Compound	Space group	Case	Functional	Result
Mg2HgZn5S8	P3m1	-	HSE06	softest optical mode frequency at q = 0 (negative if unstable) 22.74 1/cm
Ti4LiAg	P4/mmm, tetragonal	-	PBEsol	softest optical mode frequency at q = 0 (negative if unstable) 67.77 1/cm; e-ph resistivity at 300 K (I ∥ ab) 39.54 μΩ cm; c-axis electron-phonon resistivity at 300 K 35.06 μΩ cm; EPC constant λ 0.324; electronic mean free path at T = 300 K 5.966 nm
BaLa2ZnSe5	I4/mcm, tetragonal	keeping the BaLa2ZnS5 lattice	PBEsol	softest optical mode frequency at q = 0 (negative if unstable) 57.59 1/cm
NaScCdCl6	P3, trigonal	-	PBEsol	softest optical mode frequency at q = 0 (negative if unstable) 28.37 1/cm; ⟨ε_∞⟩ 4.237; static refractive index n(0) averaged over directions 2.058; optical anisotropy Δn (n_e − n_o) 0.132
HfZrZnIn	P4mm, tetragonal	-	HSE06	softest optical mode frequency at q = 0 (negative if unstable) 90.65 1/cm
H4SnP2F2	C2/m, monoclinic	-	LDA	softest optical mode frequency at q = 0 (negative if unstable) 32.46 1/cm
K2NbSbO6	Fm-3m	-	r2SCAN	softest optical mode frequency at q = 0 (negative if unstable) 156.5 1/cm; orientation-averaged phonon thermal conductivity at 300 K 19.77 W/m·K; directionally averaged lattice thermal conductivity at 300 K without isotope scattering 20.00 W/m·K
Na2BiInSe4	P2/m, monoclinic	-	r2SCAN	softest optical mode frequency at q = 0 (negative if unstable) 51.73 1/cm
RhPt2Cu	Pmmm, orthorhombic	-	r2SCAN	softest optical mode frequency at q = 0 (negative if unstable) 86.81 1/cm
Be2ScWS3O3	P1, triclinic	-	PET-OMAD-S (machine-learned potential)	softest optical mode frequency at q = 0 (negative if unstable) 98.18 1/cm
TlLiZn3O4	Cm, monoclinic	keeping the TlLiCd3O4 lattice	r2SCAN	softest optical mode frequency at q = 0 (negative if unstable) 18.50 1/cm; static refractive index n(0) averaged over directions 2.169
BiAlPAs	P-4m2, tetragonal	-	HSE06	softest optical mode frequency at q = 0 (negative if unstable) -90.45 1/cm
CaCuF4	P21/c	-	SevenNet-l3i5 (machine-learned potential)	softest optical mode frequency at q = 0 (negative if unstable) 43.94 1/cm
BeCd3STe3	R3m	-	r2SCAN	softest optical mode frequency at q = 0 (negative if unstable) 25.37 1/cm
ordered Mg0.25Cd0.5Zn0.25Se	P-42m, tetragonal	-	PET-OMAD-S (machine-learned potential)	softest optical mode frequency at q = 0 (negative if unstable) 39.00 1/cm; orientation-averaged phonon thermal conductivity at 300 K 5.494 W/m·K; lattice thermal conductivity perpendicular to the c axis at 300 K 5.708 W/m·K; c-axis component of the lattice thermal conductivity tensor at 300 K 5.064 W/m·K; directionally averaged lattice thermal conductivity at 300 K without isotope scattering 5.614 W/m·K
NiCo2Pt	P4/mmm, tetragonal	-	PBEsol	softest optical mode frequency at q = 0 (negative if unstable) 139.8 1/cm
chalcopyrite cadmium germanium phosphide	I-42d, tetragonal	-	HISS	softest optical mode frequency at q = 0 (negative if unstable) 72.94 1/cm
ZrHf2CN2	Imm2, orthorhombic	-	PET-OMat-S (machine-learned potential)	softest optical mode frequency at q = 0 (negative if unstable) 126.3 1/cm
Si4GeC3	P-43m	-1.6% biaxial strain in the (001) plane	optB88-vdW	softest optical mode frequency at q = 0 (negative if unstable) 215.7 1/cm
Sc2Te	I4/mmm	+3% biaxial strain in the (001) plane	r2SCAN	softest optical mode frequency at q = 0 (negative if unstable) 84.97 1/cm
YAsO3	R3m, rhombohedral	-	MACE-MPA-0 (machine-learned potential)	softest optical mode frequency at q = 0 (negative if unstable) 127.5 1/cm
Ta2RhCu	P4/mmm	-	PET-OMat-S (machine-learned potential)	softest optical mode frequency at q = 0 (negative if unstable) 96.65 1/cm
CaLaAuCu	F-43m, cubic	-	MACE-MPA-0 (machine-learned potential)	softest optical mode frequency at q = 0 (negative if unstable) 50.84 1/cm
MgZn2S2Te	P3m1, trigonal	-	PBEsol	softest optical mode frequency at q = 0 (negative if unstable) 45.44 1/cm; orientation-averaged phonon thermal conductivity at 300 K 8.561 W/m·K; lattice thermal conductivity perpendicular to the c axis at 300 K 9.419 W/m·K; c-axis component of the lattice thermal conductivity tensor at 300 K 6.845 W/m·K; directionally averaged lattice thermal conductivity at 300 K without isotope scattering 8.833 W/m·K